At the a calculation of effective masses (r2SCAN on HSE06's structure, without spin-orbit coupling) level, HfO₂ [P4₂/nmc] shows an average hole effective mass of 1.83 m₀, a smallest principal effective mass of holes of 1.82 m₀, a largest principal effective mass of holes of 1.84 m₀, a m*_DOS,h of 6.88 m₀, an energy separation to the next band at the valence band maximum of 0.00 eV and a closest approach in energy of the top valence band to the next lower band around the VBM of 0.00 eV.
According to r2SCAN, averaged at 300 K, over all directions, Ag₂BeGeS₄ [I4̄] has an average hole effective mass of 1.45 m₀.
According to r2SCAN, averaged at 300 K, over all directions, AcBr₃ [R3̄c] has an average hole effective mass of 5.32 m₀.
At the r2SCAN+rVV10, averaged at 300 K level, HgCdAsBr [P2/m] shows an average hole effective mass of 0.45 m₀.
At the r2SCAN, without spin-orbit coupling, averaged at 300 K level, LiZnInAsP [Pmm2] shows an average hole effective mass of 0.25 m₀.
At the r2SCAN+rVV10, averaged at 300 K level, ZnB₂S₄ [I4̄] shows an average hole effective mass of 1.04 m₀.
According to r2SCAN, without spin-orbit coupling, averaged at 300 K, over all directions, open-framework Si (Si24) [Cmcm] has an average hole effective mass of 0.30 m₀. Experiment gives Si (Fd-3m) a hole mass of 0.56 m_e (averaged mass).
According to r2SCAN, averaged at 300 K, over all directions, ZnV4S8 [F-43m] has an average hole effective mass of 4.48 m₀.